{"compound": "(110) surface of ZnF2", "system": "reaction Zn(CH3CN)* + 2 F* → Zn vacancy + ZnF2(CH3CN)(g) at a top Zn atom (originally bonded to 5 F), 1.65 nm² cell", "method": "RPBE//r²SCAN+rVV10", "remark": "not checked against measurements", "energy required for desorption of the etch product [eV]": 1.95}
{"compound": "amorphous oxide with a metal composition of In:Ga:Zn = 1:3:2", "system": "Ga atom (bonded to 4 O; 3.25 Å from the defect) (the 2nd highest in coupling of 3 such) at interstitial H (charge -1; as a hydroxyl; nearest metals Ga at 2.4 Å, Zn at 2.4 Å, In at 2.7 Å, Ga at 3.0 Å and Ga at 3.0 Å)", "method": "r2SCAN", "remark": "such values missed their lab check; a learned potential made the glass; metals trap two of the electrons, and in HSE06 such forms are almost never as stable as charge +1", "⁷¹Ga quadrupole coupling constant (C_Q) [MHz]": 14.5, "electric field gradient asymmetry parameter": 0.39}
{"compound": "glassy Hf2Si2O5N2", "system": "reaction Hf-O + NH3 → Hf-NH2 + H-O of one molecule with one Hf-O bond, at one 1.96 Å bond picked for a low product, with the attacked Hf bonded to 6 O, and the leaving O to 2 Hf at an angle of 147° to the bond", "method": "r²SCAN+rVV10", "remark": "barely checked against measurements; a learned potential made the glass; other bonds change too; probably about 0.2 eV too low, to judge by coupled cluster on molecules; the search is unsure in glasses with a metal; includes the molecule's move from another atom, where it may react more easily; the attacked bond doesn't fully break", "barrier to reaction from the molecule's energetically most favourable state beside the bond [eV]": 1.34}
{"compound": "α-Al2O3", "space_group": "R-3c", "system": "pair made of substitutional zinc on the aluminum site and substitutional zinc on the aluminum site, in its lowest form at each charge", "method": "DD-r²SCAN", "remark": "not checked against measurements", "relaxation volume in charge state -1 with the Fermi level at the valence band maximum [Å³]": 10.5, "relaxation volume (charge state -1, electron reservoir at the CBM) [Å³]": 2.4}